* elemental silicon, tin-vacancy pair (Sn_{Si}–Vac_{Si}), charge -1, spin 1/2, about C2h symmetry, nucleus: Si with 3 Si at 2.34 to 2.40 Å and 1 Sn at 2.81 Å, 3.8 Å from the atom with the most spin, mean of 2 alike: DD-PBE0 on HSE06 geometries (remark: sensitive to the k-mesh) net spin within the atom's Voronoi cell -0.029 electrons